C on Si's site near the interface of nitrided SiO2 on the polar faces of 4H-SiC, 1.1 Å into the 4H-SiC from interface 2, the C face, (000-1), of 4H-SiC against nitrided SiO2, at a site bonded to 2 C + 2 N by HSE06 (remark: one site in one model) → net spin moment (charge state -2) 0.00 μB, length of the C atom's shortest bond, to C (charge state -2) 1.378 Å, intrinsic atomic orbital (IAO) charge of the C atom (charge state -2) 0.16 e